Compound	Space group	Theory	Magnetic moment [μB/atom]
Rb2CuSbCl6	Fm-3m	r2SCAN+rVV10	0.00